DFT results

B3LYP run on Ca4LaO(BO3)3 [Cm] finished: formation energy = -3.27 eV per atom
r2SCAN0 run on CsYZnSe3 [Cmcm] finished: formation energy = -1.77 eV per atom
r2SCANh run on SrO2 [I4/mmm] finished: formation energy = -2.08 eV per atom; vs experimental value: formation enthalpy = -153.6 kcal/mol (298 K)
BEEF-vdW run on fluorite-type CoSi2 [Fm-3m] finished: formation energy = -0.39 eV per atom; vs experimental value: formation enthalpy = -0.356 eV/atom (298 K)
PET-OMat (a learned potential that was trained on PBE), at its own relaxed structure and not DFT's run on pyrite-type OsS2 finished: formation energy = -0.35 eV per atom; vs experimental value: formation enthalpy = -34.9 kcal/mol (298 K)
HSEsol run on Fe7C3 [Pnma] finished: formation energy = 0.29 eV per atom
DFT-PBEsol run on rhombohedral Bi2Se3 [R-3m] finished: formation energy = -0.37 eV per atom; vs experimental value: formation enthalpy = -140.2 kJ/mol
BEEF-vdW run on LiCu3TiS4 [P-43m] finished: formation energy = -0.85 eV per atom
SCAN run on K3Mo10O30 [C2/m] finished: formation energy = -2.17 eV per atom
rVV10 run on YFe3 [R-3m] finished: formation energy = -0.07 eV per atom
B3LYP run on Bi2CdS4 [C2/m] finished: formation energy = -0.45 eV per atom
revPBE+D3 run on rhombohedral KIO3 finished: formation energy = -0.95 eV per atom; vs experimental value: KIO3 (monoclinic): formation enthalpy = -500 kJ/mol
PBE0 run on hauerite (MnS2) [Pa-3] finished: formation energy = -0.78 eV per atom; vs experimental value: formation enthalpy = -223.9 kJ/mol, or -0.7735 eV/atom (298 K)
BEEF-vdW, with its ensemble's spread run on Hf5Sn3 [P6_3/mcm] finished: formation energy = -0.32 eV per atom
AM05 run on Li3N [P6/mmm] finished: formation energy = -0.33 eV per atom; vs experimental value: formation enthalpy = -164.4 kJ/mol (298 K)
vdW-DF-cx run on rhombohedral LaAlO3 finished: formation energy = -3.50 eV per atom; vs experimental value: formation enthalpy = -1801.6 kJ/mol (perovskite, 298 K)